First-principles data

Task: estimate the transition-state theory on optB88-vdW//r2SCAN+rVV10 (no better than guessing on published processes) result for the initial uptake of Mo(C6H6)2 after the inhibitor bis(dimethylamino)dimethylsilane (100 Pa; a layer with a one-molecule gap in each cell wherever it stays) on bare (100) face of TiN vs. amorphous Al2O3 with 7.2 OH per nm² (p_precursor = 10 Pa) (remark: r2SCAN+rVV10 missed its lab check on sticking probabilities; first steps on ideal surfaces, not a film's selectivity; one patch of a glass that a learned potential made; the limits are for a further step that takes 1 s or no time; the slab has a lower form; this approach missed its lab check on selectivity; uptake on TiN(100) is rough).
Answer: lower limit of log10 of the uptake rate on TiN(100) over that on Al2O3 (150 °C) -10.4 and upper limit of log10 of the uptake rate on TiN(100) over that on Al2O3 (150 °C) 9.2